First-principles data

A Cl atom (in HCl; bonded to H, and to Zr of the surface; accepting an H bond from O, donating an H bond to O) of reacted SOCl2 (split into OS (on O and Zr), HCl (with H from the slab, on Zr) and Cl (on Zr)) on hydroxylated monoclinic ZrO2(-111) surface (4.5 bridging OH/nm²) (coverage 0.75 per nm²) was studied in r²SCAN ΔSCF on r²SCAN+rVV10 geometries (remark: its lab check passed, but had no case like this; other products may be lower), where its Cl 2p3/2 core-level binding energy (CLBE, from the surface's pre-adsorption vacuum level, aligned to one measured peak) equals 204.92 eV.